First-principles data

## Y4ZnPdAu2Al8 in Cm
BEEF-vdW results
remark: doubtful: it includes the strain energy of another functional's geometry
E_mix (ref. Y2PdAuAl4 and Y2ZnAuAl4, both Amm2): -3.521 meV atom⁻¹